Calculated properties

a-SiO$_2$ with OH coverage of 4.1 nm⁻², C atom (in CH3; bonded to 3 H, and to Si of the surface) of reacted AlMe3 (split into C2H6Al (on O) and CH3 (on Si)), coverage 0.69 per nm² | r²SCAN ΔSCF on r²SCAN+rVV10 geometries (remark: its lab check passed, but had no case like this; one small patch, and a learned potential made the glass; the surface is metastable, as it has a lower form; other products may be lower) | C 1s XPS peak position on a binding-energy scale zeroed at the adsorbate-free surface's vacuum level and calibrated with one measured line 290.57 eV